Calculated properties

splitting of surface-bound SiN(CH3)2 into surface-bound N(CH3)2 and one silicon adatom on the cobalt/silicon-terminated (110) face of CoSi2
functional: r²SCAN+rVV10//rev-vdW-DF2
remark: the same calculation in rev-vdW-DF2 missed its lab check
activation barrier from the adsorbed reactant: 1.17 eV

reaction Zr(CH3)2Cp2* + H* → Zr(CH3)Cp2* + CH4* on Al-terminated D023-ZrAl3(110)
functional: rev-vdW-DF2
remark: this method missed its lab check; the barrier may be far too high, as the path may not begin at the reactant's lowest pose
activation barrier from the separately adsorbed reactants: 0.77 eV

oxidation of Si(OH)F2–GeH3 (SiGe model cluster) at the Si–Ge bond by CH3COOOH(aq), 3 further explicit waters, etchant at 1 mol/L, multistep oxidation
functional: r²SCAN-D4/SMD//B3LYP-D4
remark: this method missed its lab check
Gibbs energy of the reactant complex relative to the separated reactants (25 °C): 13.8 kJ/mol
Gibbs energy of the first transition state relative to the separated reactants (Si-O forms and H transfer, 25 °C): 36.6 kJ/mol
Gibbs energy of the intermediate relative to the separated reactants (adduct, 25 °C): 14.8 kJ/mol
Gibbs energy of the second transition state relative to the separated reactants (Ge-O forms, Si-Ge breaks and O-O breaks, 25 °C): 10.6 kJ/mol
Gibbs energy of the product complex relative to the separated reactants (25 °C): -453.7 kJ/mol

the aqueous cleavage of the Si-N bond of Si(NH2)3-NH2 (a cluster model of silicon nitride) by acid hydrolysis with H3O⁺, 2 further explicit waters, etchant at 1 mol/L, associative path
functional: ωB97M-V/SMD//B3LYP-D4
remark: this method missed its lab check; the change with temperature is unreliable; ωB97M-V's Si-N barriers are far below those from measured etch rates
Gibbs energy barrier at 80 °C (largest rise from the reactants or any minimum reached first): 33.6 kJ/mol
log10 of the Eyring rate per bond in s⁻¹ (80 °C, 1 mol/L of etchant): 7.9
Gibbs energy barrier at 160 °C (largest rise from the reactants or any minimum reached first): 32.2 kJ/mol
log10 of the Eyring rate per bond in s⁻¹ (160 °C, 1 mol/L of etchant): 9.1

gaseous IrCp(vtms)(CO), name: carbonyl(cyclopentadienyl)(vinyltrimethylsilane)iridium
functional: G0W0@ωB97X-D3(BJ)//ωB97X-D3(BJ)
remark: not checked against measurements
binding energy of occupied level 31 (counted from the highest, with levels of like energy grouped): 33.6 eV

fluorinated TiO2(anatase)(001), 4.7 terminal F per nm², with 2.3 O per nm² replaced by 2 F each, 1.28 nm² cell
functional: RPBE//r²SCAN+rVV10
remark: a rebuilt layer, which a real surface needn't reach
shift of the vacuum level from the unmodified surface (against the potential deep in the slab): 0.11 eV

amorphous gallium zinc oxide with an atomic Ga:Zn ratio of 5:1, O atom (bonded to 2 Ga and 2 Zn; to 1 Ga and 2 Zn without the defect; 3.89 Å from the defect) at an O vacancy holding two H (charge +2; as one H on metal and a hydroxyl; the missing O was bonded to 3 Ga; nearest metals Ga at 1.6 Å, Ga at 2.6 Å, Ga at 3.0 Å, Ga at 3.3 Å and Ga at 3.3 Å)
functional: DFT-r2SCAN
remark: such values missed their lab check; a learned potential made the glass
quadrupole coupling C_Q of ¹⁷O: 4.83 MHz
field-gradient asymmetry η: 0.24

gaseous propane (C3H8), C atom (bonded to 2 H and 2 C), isolated molecule
functional: CCSD(T) with a fixed core hole on r²SCAN+rVV10 geometries
core-level C 1s binding-energy shift (relative to C bonded to 4 H in gaseous CH4): -0.22 eV

bilayer of ZrSSe (Se-Zr-S from the bottom) on ZrS2 in AbC AcB stacking, sites lettered from the bottom, anions in capitals, strained to a common lattice
functional: optB86b-vdW
remark: not checked against measurements
electrostatic potential step (vacuum above minus below): 80.2 mV
interlayer shear mode of rigid layers: 16.2 cm-1
interlayer breathing mode of rigid layers: 37.6 cm-1

bare Ru(0001), band of the C-O stretch of O bonded to C and Ru (one mode per cell) at the reacting site after the step CoCp(CO)2 → Co(C5H5)(CO)* + CO*, 1.0 nm² cell
functional: rev-vdW-DF2
remark: not checked against measurements; the product may have lower forms
infrared intensity (per cell, field normal to the surface): 12 km/mol

the reaction SiH3CH3* → CH3* + SiH3* on Si-terminated C54-TiSi2(111) precovered with 8.8 Si per nm², 1.36 nm² cell
functional: optB88-vdW//rev-vdW-DF2
remark: not checked against measurements
reaction energy (each species adsorbed separately): -0.51 eV

orthorhombic ZrSi2 (Cmcm), Fe substitutional on Si, the lowest of the inequivalent sites
functional: RPBE on r²SCAN geometries
remark: not checked against measurements
solution energy (against bulk Fe and bulk Si): 0.91 eV